Simulation summary

Cl on O's site in a stack of amorphous HfO2 between Pt(111) electrodes, 2.1 Å from the electrode's outer plane at interface 1, at a site bonded to 2 Hf + 1 Pt, 9.9×10¹³ per cm²
functional: HSE
remark: one site in one model; includes another atom's leaving its site; includes a wider rearrangement of the stack; another form of the defect shifts it differently; run without spin; only its sign was checked against measurements
electron injection barrier shift (positive = EWF increase): -0.46 eV

the reaction Ti(CH3CH(CH3)O)3* → Ti(CH3CH(CH3)O)2* + CH3CH(CH3)O* on N/Ti-terminated TiN(100)
functional: optB88-vdW//rev-vdW-DF2
remark: this method puts whole depositions too far uphill
reaction energy with each species adsorbed separately: 0.82 eV

diamond cubic elemental silicon, nearest-neighbor Cr_i–C_Si pair, charge 0, Cs symmetry, local vibrational mode: the 2nd highest of 2 found about its light atoms
functional: RPBE at r²SCAN's lattice
remark: further local modes may be missing
harmonic frequency calculated in the 64-atom host supercell with one k-point: 613 cm-1

GaN (P63mc), wurtzite structure, under a constant hydrostatic tension of 2 GPa, in shear on (0001) along [1-100], other stresses relaxed, stress and strain counted from the hydrostatic state
functional: RPBE
true shear stress at a shear strain of 1.4%: 1.20 GPa
true shear stress at a shear strain of 3.5%: 3.01 GPa
true shear stress at a shear strain of 7%: 5.92 GPa
true shear stress at a shear strain of 10.5%: 8.66 GPa
true shear stress at a shear strain of 14%: 11.1 GPa
true shear stress at a shear strain of 17.5%: 13.3 GPa